orthorhombic YPaOs (Pnma, No. 62), (201) surface plane by r2SCAN meta-GGA → work function Φ 3.14 eV
Mn2IrPt (P4/mmm), (111) surface by r2SCAN meta-GGA → work function Φ 4.86 eV
tetragonal BaCdInBi2 (I-4m2, No. 119), (001) surface plane by r2SCAN+rVV10 → work function Φ 2.03 eV
PtGaAl (R-3m), (01-12) surface by r2SCAN meta-GGA → work function Φ 4.24 eV
cubic Mn3IrSi (P213, No. 198), (210) surface plane by r2SCAN meta-GGA → work function Φ 3.96 eV
trigonal Hf2Ti3N4 (P-3m1, No. 164), (10-12) surface plane by r2SCAN meta-GGA → work function Φ 2.84 eV
tetragonal LuTaRu4Sn2 (P4/mmm, No. 123), (113) surface plane by r2SCAN meta-GGA → work function Φ 4.16 eV
cubic Ni3SiH (Pm-3m, No. 221), (211) surface plane, without spin polarization by r2SCAN meta-GGA → work function Φ 4.77 eV
Fe8Si (R-3), (01-12) surface by r2SCAN meta-GGA → work function Φ 4.11 eV
hexagonal Hf3PtC2 (P63/mmc, No. 194), (0001) surface plane by r2SCAN meta-GGA → work function Φ 4.04 eV
D019 WCo3 (P63/mmc, No. 194), (20-21) surface plane by r2SCAN meta-GGA → work function Φ 4.91 eV
cubic Mn2NbAl (Fm-3m, No. 225), (110) surface plane by r2SCAN meta-GGA → work function Φ 4.32 eV
orthorhombic Y2CrC2 (Pnma, No. 62), (101) surface plane by r2SCAN meta-GGA → work function Φ 3.11 eV
tetragonal CoIr (I41/amd, No. 141), (213) surface plane by r2SCAN meta-GGA → work function Φ 4.88 eV
hexagonal Mn2B5 (P63/mmc, No. 194), (10-10) surface plane, without spin polarization by GGA-PBEsol → work function Φ 4.78 eV
tetragonal ZrNbFe2Co2Ga2 (P-4m2, No. 115), (111) surface plane by r2SCAN+rVV10 → work function Φ 3.96 eV